Calculated properties

a-InGaZnO<sub>4</sub> model prepared by cooling at 3 K/ps, O atom (bonded to 1 Ga and 2 Zn; to 1 Ga and 3 Zn without the defect; 1.70 Å from the defect) at interstitial H (charge +1; as a hydroxyl; nearest metals Zn at 2.5 Å, In at 2.6 Å, Ga at 2.9 Å, Zn at 2.9 Å and Zn at 3.1 Å) by LAK on r2SCAN geometries (remark: such values missed their lab check; a learned potential made the glass; includes a lasting rearrangement of the glass) -> ¹⁷O quadrupole coupling constant (C_Q) 3.10 MHz